Computed values

RbSrMg4 (F-43m), on the lattice of BaSrMg4 by r2SCAN meta-GGA → mean distance to the nearest neighbour 3.431 Å, mean distance from the Rb site to its 16 nearest neighbours 3.873 Å
Ag₂CuAsTe₄ (I-4, tetragonal), +2% (110) biaxial strain, out-of-plane dimension fixed by r2SCAN meta-GGA → mean distance to the nearest neighbour 2.647 Å, shortest distance from As to its first shell of neighbours 2.682 Å, longest distance from As to its first shell of neighbours 2.691 Å
KMgCuS₂ (P2/c, monoclinic), sheared by +4.5% between the [001] and [010] axes by r2SCAN meta-GGA → mean distance to the nearest neighbour 2.424 Å, shortest distance from Cu to its first shell of neighbours 2.133 Å, longest distance from Cu to its first shell of neighbours 2.136 Å
Ru₃Mo₃N₄ (P4mm, tetragonal), cell parameters taken from Nb₃Mo₃N₄ by DFT (PBEsol) → mean distance to the nearest neighbour 2.094 Å, mean distance from the Ru site to its 5 nearest neighbours 2.169 Å